First-principles data

Crystal	Symmetry	System	Method	Calculated energy band gap [eV]
Cs2PdS2	Cmc21	-1.2% equibiaxial strain in (100)	r2SCAN	1.27
Hf2ZrTiO8	C2/m	+1% equibiaxial strain in (001)	DD-r2SCANH	4.56
V3PtN	Pm-3m	-	WC	0.00
GeFBr	C2/m	-	DD-PBE0	4.21